PBEsol gives a (112̄0)-oriented surface of LiTl₂GaF₆ (P3̄m1) (5.9 Å film) a surface energy of 0.08 J/m2.

HSE06 gives a (101)-oriented surface of MgGa₂Te₄ (I4̄2m) (21.4 Å film) an ionization potential of 5.87 eV.

WC gives Tl₂HgSnTe₄ (I4̄2m) (remark: doubtful: it includes the strain energy of another functional's geometry) a formation energy of -0.18 eV/atom.

r2SCAN gives NiCu2Si (Fmmm) a volume of 11.1 Å³/atom.